With G₀W₀@r2SCAN, before the exciton, we obtain for TiMgN₂ (R-3m) a calculated fundamental gap from G0W0 without electron–hole interaction of 1.37 eV.
Calculations on ZnLa₂O₂ (I4/mmm) with DFT-r2SCAN yield a ΔE_f of -2.5 eV atom⁻¹.
With r2SCAN+rVV10, we obtain for In₂Er₅Sb₂ (Cmce) an average volume per atom of 27 Å³/atom.
Calculations on Ra3SiO5 (I4/mcm) with DD-r2SCANH with spin-orbit coupling yield a DD-r2SCANH minimum direct gap minus fundamental gap of 0.00 eV.
With r2SCAN+rVV10, we obtain for CrBiSb₁₄Te₂₄ (Cm) a magnetic moment of 0.1 μB per atom.
Calculations on the (1 0 -1) facet of VTi₂O₅ (C2/c) with r2SCAN+U (remark: with the H2O and NH3 split) yield a cation-site adsorption energy of H₂O relative to that of NH₃ of -0.22 eV.
With DFT-r2SCAN, we obtain for Znᵢ in Ni₅B₂ (C2/c) (remark: with one B atom pushed out of its site) an insertion voltage V_ins (one Zn atom added) of -1.06 V and an excess volume of the cell with one added Zn atom over the pristine cell of 15.5 Å^3.
With HSE06+D3, we obtain for Bi₂GeS₄ (R-3m) a ΔE_f of -0.3 eV atom⁻¹.
Calculations on BiPd₂Ca₂ (Immm) with DFT-r2SCAN yield a K_0 of 66 GPa.
Calculations on rhodium (Rh) (nonmagnetic calculation) with DFT-r2SCAN yield a crystal density of 12.46 g cm⁻³, a cohesive energy E_c of 5.44 eV atom⁻¹ and an electronic density of states at the Fermi level N(E_F) of 1.244 per eV per atom. Measurements on Rh (Fm-3m) find a density of 12.41 g/cm³ (wrought metal). Measurements on Rh (fcc, Fm-3m) find a cohesive energy of 5.75 eV per atom.
Calculations on Sc₂Dy₃S₇ (C2/m) with DFT-r2SCAN yield an average volume per atom of 21 Å³/atom.
Calculations on HgCd3Se4 (P-43m) with DFT-r2SCAN yield an ε_elec from r2SCAN of 7.88.
With DFT-r2SCAN, we obtain for the (01-15) facet of CoFe₆ (R-3m) an E_vac − E_F of 3.8 eV.
With an optimally tuned hybrid (PBE-based), we obtain for LaTiO2N (I212121) a tuned fraction of short-range exact exchange of 12.5 % and a second central moment of the Wannier function used in the tuning procedure of 2.29 Å².
Calculations on thorium nitride chloride (ThNCl) (P4/nmm) with r2SCAN+rVV10 yield a crystal density of 8.10 g cm⁻³, a decomposition energy (negative if stable) of -327 meV per atom and a cohesive energy E_c of 6.67 eV atom⁻¹.
Calculations on Zr2P3S (P4mm) with DFT-r2SCAN yield a crystal density of 5.01 g cm⁻³, a decomposition energy (negative if stable) of 37 meV per atom, a cohesive energy E_c of 5.32 eV atom⁻¹ and an electronic density of states at the Fermi level N(E_F) of 0.18 per eV per atom.